Computed values

HSE run on Fe6GaGe in P-6m2, hexagonal finished: density of states within about 0.4 eV of the Fermi level = 0.358 states/eV per atom, spin polarisation near the Fermi level = -36.36 %, largest spin moment on one atom = 2.860 μB
r2SCAN+rVV10 run on ZnTiNb2O8 in P2, monoclinic, neutral titanium interstitial, cell size N_atoms = 24 finished: net spin moment of the cell = 2.056 μB, largest spin moment on one atom = 0.651 μB
r²SCAN run on Y4Ni2InSn4 in P-1, neutral In interstitial, 33-atom cell finished: density of states within about 0.4 eV of the Fermi level = 0.462 states/eV per atom
r²SCAN run on In3Ga2P2Sb3 in R3m, (11-20) surface, 6.5 Å film finished: ionization energy = 5.1 eV